compound	space group	system	functional	remark	average outward displacement of the defect's nearest neighbors [Å]	maximum host-atom displacement Δr_max [Å]
Ca5VO6	C2/m	Vac_{Ca}[0] (site 2 of 3), 36-atom supercell	DFT (r2SCAN)	not the ground state	0.186	0.331
HgO	C2/c	V_{Hg}[0], 36-atom supercell	r2SCAN+D3(BJ)	-	0.826	0.851